{"compound": "Mg2Au2Al", "space_group": "P4/mbm", "method": "r²SCAN", "absolute value of eQV_zz/h at the gold nucleus [MHz]": 100, "highest-frequency Au NQR line [MHz]": 50.1}
{"compound": "LaMnN2", "space_group": "C2", "method": "r²SCAN", "E_hull [meV/atom]": 19, "E_coh per atom [eV atom⁻¹]": 5.31, "ρ [g cm⁻³]": 6.20}
{"compound": "Sr2Ni2GeN", "space_group": "Immm", "method": "r²SCAN with spin–orbit coupling", "magnetocrystalline anisotropy constant [MJ/m³]": 0.19, "magnetocrystalline anisotropy energy [meV per magnetic atom]": 0.067}
{"compound": "KCuZrSe3", "space_group": "Cmcm", "system": "Sm-on-Cu substitution", "method": "DD-RSH-CAM", "remark": "further charges may be stable; 4f levels left out", "double donor level (+2/+1) above Ev [eV]": 1.24, "double donor level (+2/+1) below Ec [eV]": 0.02}
{"compound": "pyrochlore Hg2Mn2SF6", "method": "r²SCAN+U", "Vzz at the Hg nucleus [×10²¹ V/m²]": -47.8, "Hg quadrupolar asymmetry parameter ηQ": 0.00, "absolute value of eQV_zz/h at the mercury nucleus [MHz]": 447, "highest-frequency Hg NQR line [MHz]": 224}
{"compound": "MgCd2Te3", "space_group": "Cc", "method": "r²SCAN+rVV10", "rms displacement of Te along the a axis at 298 K [Å]": 0.133, "Te rms displacement from equilibrium along b, ⟨u_b²⟩^(1/2), at 298 K [Å]": 0.132, "root-mean-square displacement of tellurium along the c axis at 298 K [Å]": 0.134}
{"compound": "Mg6MnN5", "space_group": "P63/mcm", "method": "r²SCAN with spin–orbit coupling", "magnetocrystalline anisotropy constant [MJ/m³]": -0.25, "magnetocrystalline anisotropy energy [meV per magnetic atom]": -0.23}
{"compound": "La8CN3", "space_group": "C2/m", "method": "r²SCAN+rVV10", "number of electrons per f.u. not assigned to any atom": 0.22}
{"compound": "Na3POS3", "space_group": "Cmc21", "system": "at 300 K", "method": "r²SCAN", "c-axis phonon thermal conductivity kph [W/m-K]": 1.6}
{"compound": "LiNbO2", "space_group": "R3m", "system": "Cl on O's site, site 3a at 0 0 0.42", "method": "HSE", "acceptor level (0/-1) below Ec [eV]": 0.39}
{"compound": "SrTaF7", "space_group": "P21/m", "system": "W on Ta's site", "method": "r²SCAN with HSE06 band edges", "remark": "Its formation energy is below zero at every Fermi level, so either the crystal takes up this defect in bulk, or a competing phase that would limit it isn't listed", "donor level (+1/0) above Ev [eV]": 4.86, "donor level (+1/0) below Ec [eV]": 2.99, "acceptor level (0/-1) above Ev [eV]": 6.33, "acceptor level (0/-1) below Ec [eV]": 1.52}
{"compound": "BaAu2Zn", "space_group": "R-3m", "method": "r²SCAN", "absolute value of eQV_zz/h at the gold nucleus [MHz]": 305, "highest-frequency Au NQR line [MHz]": 153}
{"compound": "CdO", "space_group": "P3m1", "system": "hole transport", "method": "HSE06 with spin–orbit coupling", "S at carrier concentration 1e+18 cm⁻³ and T = 300 K [μV K⁻¹]": 612, "S at carrier concentration 1e+19 cm⁻³ and T = 300 K [μV K⁻¹]": 415, "S at carrier concentration 1e+20 cm⁻³ and T = 300 K [μV K⁻¹]": 228, "S at carrier concentration 1e+21 cm⁻³ and T = 300 K [μV K⁻¹]": 88}
{"compound": "Ca2RuOsO6", "space_group": "P21/m", "system": "189Os Mössbauer resonance", "method": "r²SCAN", "quadrupole coupling eQV_zz at the Os site [mm/s]": 6.08, "Vzz at the Os nucleus [×10²¹ V/m²]": 8.53, "Os quadrupolar asymmetry parameter ηQ": 0.63}
{"compound": "FeRu6P4", "space_group": "P-6m2", "method": "r²SCAN with spin–orbit coupling", "orbital magnetic moment of iron with spins along c [μ_B]": 0.047, "Fe orbital magnetic moment (spin quantization axis along a) [μ_B]": 0.068}
{"compound": "InGaAs2(001) (P-4m2) [zincblende (100)]/ZnSnP2(100) (I-42d) interface, fit 2", "method": "r²SCAN+rVV10 with HSE06 band edges", "remark": "not checked against measurements", "valence band offset (InGaAs2 relative to ZnSnP2) [eV]": 0.40, "conduction band offset (InGaAs2 relative to ZnSnP2) [eV]": -0.76}
{"compound": "Hg2WO4", "space_group": "C2/c", "method": "r²SCAN", "Vzz at the Hg nucleus [×10²¹ V/m²]": -43.9, "Hg quadrupolar asymmetry parameter ηQ": 0.17, "absolute value of eQV_zz/h at the mercury nucleus [MHz]": 411, "highest-frequency Hg NQR line [MHz]": 206, "W quadrupolar asymmetry parameter ηQ": 0.88}
{"compound": "BaSm2PtO5", "space_group": "P4/mbm", "system": "Ba antisite on the Pt site, in the growth that favours it most", "method": "r²SCAN with HSE06 band edges", "E_form (EF at midgap) [eV]": 3.12}
{"compound": "Sr5PtIn2", "space_group": "Pbam", "method": "r²SCAN", "Vzz at the Pt nucleus [×10²¹ V/m²]": -10.3, "Pt quadrupolar asymmetry parameter ηQ": 0.00}
{"compound": "AuAmBr6", "space_group": "C2/m", "method": "r²SCAN+rVV10", "occupied Br 4p band center relative to the valence band maximum [eV]": -2.25}
{"compound": "CaTa2O6", "space_group": "P42/mnm", "system": "at 300 K", "method": "r²SCAN", "lattice thermal conductivity along the a axis within a single 100 nm grain [W/m-K]": 3.6, "lattice thermal conductivity along the b axis within a single 100 nm grain [W/m-K]": 3.6}
{"compound": "CaMg(AsO4)F", "space_group": "C2/c", "system": "N-on-O substitution, site 8f at 0.11 0.22 0.62, in the growth that favours it most", "method": "r²SCAN with HSE06 band edges", "defect formation energy of the +2 charge state for EF at the valence band edge [eV]": -0.08}
{"compound": "Ag(100) contact to monolayer WSSe (S side down)", "method": "r²SCAN+rVV10", "ΔE_vac on adding the sheet [eV]": -0.484}
{"compound": "BaCa2Si3O9", "space_group": "P-1", "system": "La-on-Ba substitution, in the growth that favours it most", "method": "r²SCAN with HSE06 band edges", "remark": "further charges may be stable", "E_form (EF at midgap) [eV]": -0.19}